1. CuAlAsBr (space group I212121): GGA-PBE (remark: without LO-TO splitting) highest Γ-point phonon frequency 385 cm^-1
2. Cd2PbSe3 (cadmium lead selenide) (space group I-4m2): PET-OMAD-S (machine-learned potential) (remark: without LO-TO splitting) highest Γ-point phonon frequency 176 cm^-1